LDA predicts that a (110)-oriented surface of FeNi in No. 129 (d_slab = 5.3 Å) has a density of states within about 0.2 eV of the Fermi level of 1.218 states/eV per atom, a spin polarisation near the Fermi level of -65.97 % and a largest spin moment on one atom of 2.982 μB.

PBE gives Se substituting for Cl in fluorite-type SrCl2 in Fm-3m (12.5% Se) a net spin moment of the cell of 1 μB and a largest spin moment on one atom of 0.456 μB.

PBE gives a neutral W vacancy in a sheet of TaNbW2S8 (36-atom cell) a work function of 5.94 eV.

PBEsol predicts that a neutral Sb interstitial in hexagonal Li3Sb in P63/mmc (24-atom cell, Sb-rich) has a defect formation energy of 0.71 eV.

PBEsol predicts that C5Ta3W3 in No. 8 has a volume of 11.3 Å³ per atom.

r²SCAN+rVV10 gives a (0001)-oriented surface of Mn3Sn in No. 194 (d_slab = 8.5 Å) a net moment of 2.38 μB per atom.

r2SCAN gives a neutral In-on-Al antisite (site 1 of 2) in InGa2Al2Sb5 in Cm (30-atom cell, from the pure elements) (remark: doubtful: it includes the strain energy of another functional's geometry) a defect formation energy of -0.01 eV.

PBEsol gives a neutral Nb vacancy in VNbO4 in P21 (36-atom cell, from the pure elements) (remark: doubtful) a defect formation energy of 4.03 eV.

SevenNet-0 (machine-learned potential) gives a (110)-oriented surface of fcc rhodium metal (d_slab = 5.3 Å) a surface energy of 1.66 J/m².

LAK gives AlAs2FeO6 in No. 160 (remark: doubtful: it includes the strain energy of another functional's geometry) an energy of formation of -1.88 eV per atom.

SCAN predicts that CSi5 in No. 44 has a density of states within about 0.4 eV of the Fermi level of 0.060 states/eV per atom.

PBE predicts that AlAs2Bi2Ga3 in No. 6 has a lattice constant a of 7.450 Å, a lattice constant b of 4.298 Å, a lattice constant c of 7.510 Å and a β of the conventional cell of 109.3 °.

revPBE gives a (111)-oriented film of FeNi3 (roughly 8 angstroms thick) a work function of 4.62 eV.

LDA predicts that a neutral Si vacancy in SnPb2SiGe4 in Amm2 (32-atom cell) has a density of states within about 0.4 eV of the Fermi level of 0.373 states/eV per atom.

HSE06 predicts that O3PdSr2 in No. 71 has a calculated smallest direct gap of 2.143 eV.

HSE06@PBE predicts that a (001)-oriented surface of ordered Si0.5Ge0.5 in No. 51 (H-terminated 11.0 Å slab) has an electron affinity of 3.36 eV.

PBE gives a (101)-oriented film of tungsten disilicide (≈9 Å thick, Si → As substitution at the outermost Si sites) a work function of 4.54 eV.

HSE06@PBE gives an atomically thin sheet of BrIMg in No. 156 (3-layer) a calculated smallest direct gap of 4.239 eV.

PBE predicts that GaInN4Sc2 in No. 1 has a mean distance from Sc to its 4 nearest neighbours of 2.103 Å.

PBEsol predicts that a (110)-oriented surface of rock-salt titanium mononitride in No. 225 (d_slab = 10.4 Å) has a mean distance to the nearest neighbour of 2.043 Å, a distance between the film's outermost nuclei of 8.863 Å and a shortest distance between two atoms of 1.975 Å.

PBE predicts that a substitutional Cu impurity at the Zn site (CuZn) in zinc silicate phase II (sublattice concentration 1/8) has a calculated widest gap near the Fermi level of 1.585 eV and a calculated gap between filled and empty levels of 0.384 eV. As measured, undoped Zn2SiO4 (willemite, R-3) has a band gap of 5.4 eV.

r2SCAN predicts that CsRbCd2Br6 in Fm-3m has a calculated band gap of 1.43 eV.

SevenNet-l3i5 (machine-learned potential) gives a (111)-oriented surface of CoH6Sr2 in No. 225 (d_slab = 4.3 Å) a surface energy of 0.37 J/m².

PBEsol gives Zr substituting for Ta (3-fold site) in Ta2NbN3 in P-6 (1 in 12) a density of states within about 0.4 eV of the Fermi level of 0.097 states/eV per atom.